{"compound": "Hg2ZnS3", "space_group": "Cmc21", "system": "(010) surface", "method": "DFT-r2SCAN", "remark": "on (010), nearest to Hg and S", "barrier to splitting gaseous H2 in r2SCAN [eV]": 1, "transition-state energy for splitting H2 in r2SCAN [eV]": 1.00, "energy of H2's fragments side by side in r2SCAN [eV]": 0.15}
{"compound": "(10-10)-oriented InMo3Se3 surface", "space_group": "P6_3/m, No. 176", "method": "DFT-r2SCAN", "remark": "on (10−10), next to In and Mo", "barrier to splitting gaseous H2 in r2SCAN [eV]": 1.888, "energy of H2's fragments side by side in r2SCAN [eV]": 1.89, "transition-state energy for splitting H2 in r2SCAN [eV]": 1.89}
{"compound": "(110)-oriented CdSnBi2 surface", "space_group": "I-42d, No. 122", "method": "DFT-r2SCAN", "remark": "on (110), next to Bi and Sn", "barrier to splitting gaseous H2 in r2SCAN [eV]": 1.12, "transition-state energy for splitting H2 in r2SCAN [eV]": 1.12, "energy of H2's fragments side by side in r2SCAN [eV]": 0.10}
{"compound": "(0001)-oriented NbBe3 surface", "space_group": "R-3m, No. 166", "method": "DFT-r2SCAN", "remark": "on the NbBe2 side of (0001), with the saddle 0.18 eV below the gas", "barrier to splitting gaseous H2 in r2SCAN [eV]": 0}
{"compound": "(001)-oriented Mn6FeSnN2 surface", "space_group": "P4/mmm, No. 123", "method": "DFT-r2SCAN", "remark": "on the Mn2N side of (001), next to Mn", "barrier to splitting gaseous H2 in r2SCAN [eV]": 0.638, "transition-state energy for splitting H2 in r2SCAN [eV]": 0.64}
{"compound": "(110)-oriented MnSn2 surface", "space_group": "I4/mcm, No. 140", "method": "DFT-r2SCAN", "remark": "on the second side of (110), next to Mn", "barrier to splitting gaseous H2 in r2SCAN [eV]": 0.32, "transition-state energy for splitting H2 in r2SCAN [eV]": 0.32, "energy of H2's fragments side by side in r2SCAN [eV]": -0.11}
{"compound": "(10-10)-oriented Y3GaN2 surface", "space_group": "P6_3/mmc, No. 194", "method": "DFT-r2SCAN", "remark": "on (10−10)", "barrier to splitting gaseous H2 in r2SCAN [eV]": 0}
{"compound": "(150)-oriented FeSiB surface", "space_group": "Cmcm, No. 63", "method": "DFT-r2SCAN", "remark": "on (150), next to Fe", "barrier to splitting gaseous H2 in r2SCAN [eV]": 0.62, "transition-state energy for splitting H2 in r2SCAN [eV]": 0.62}
{"compound": "(010)-oriented YMg2Ga4 surface", "space_group": "Immm, No. 71", "method": "DFT-r2SCAN", "remark": "on (010), next to Ga and Mg", "barrier to splitting gaseous H2 in r2SCAN [eV]": 0.969, "transition-state energy for splitting H2 in r2SCAN [eV]": 0.97}
{"compound": "(301)-oriented FeCo8 surface", "space_group": "I4/mmm, No. 139", "method": "DFT-r2SCAN", "remark": "on (301), nearest to Co", "barrier to splitting gaseous H2 in r2SCAN [eV]": 0.022}
{"compound": "(100)-oriented Ca2Ga2O5 surface", "space_group": "Ima2, No. 46", "method": "DFT-r2SCAN", "remark": "on (100), next to Ca and O", "barrier to splitting gaseous H2 in r2SCAN [eV]": 0.163, "barrier to splitting adsorbed H2 in r2SCAN [eV]": 0.27, "transition-state energy for splitting H2 in r2SCAN [eV]": 0.16}
{"compound": "(10-11)-oriented Sc6Mg3O surface", "space_group": "R-3m, No. 166", "method": "the study of a molecule's splitting in DFT (r²SCAN, on a path from the gas that only a learned potential relaxed)", "remark": "on (10−11)", "barrier to splitting gaseous H2 in r2SCAN [eV]": 0}
{"compound": "(010)-oriented Hg3Se2S surface", "space_group": "Cc, No. 9", "method": "DFT-r2SCAN", "remark": "on the Hg2SeS side of (010), nearest to Hg and S", "barrier to splitting gaseous H2 in r2SCAN [eV]": 0.967, "energy of H2's fragments side by side in r2SCAN [eV]": 0.19, "transition-state energy for splitting H2 in r2SCAN [eV]": 0.97}
{"compound": "(11-20)-oriented Zr6FeGa2 surface", "space_group": "P-62m, No. 189", "method": "the study of a molecule's splitting in DFT (r²SCAN, on a path from the gas that only a learned potential relaxed)", "remark": "on the first side of (11−20)", "barrier to splitting gaseous H2 in r2SCAN [eV]": 0}
{"compound": "NiSbSe", "space_group": "P213", "system": "(100) surface", "method": "DFT-r2SCAN", "remark": "on (100), next to Ni and Se", "barrier to splitting gaseous H2 in r2SCAN [eV]": 0.719, "energy of H2's fragments side by side in r2SCAN [eV]": 0.65, "transition-state energy for splitting H2 in r2SCAN [eV]": 0.72}
{"compound": "(100)-oriented Mn7GeN2 surface", "space_group": "P4/mmm, No. 123", "method": "DFT-r2SCAN", "remark": "on the Mn3Ge side of (100), next to Mn", "barrier to splitting gaseous H2 in r2SCAN [eV]": 0.005, "barrier to splitting adsorbed H2 in r2SCAN [eV]": 0.09, "transition-state energy for splitting H2 in r2SCAN [eV]": 0.00, "energy of H2's fragments side by side in r2SCAN [eV]": -0.58}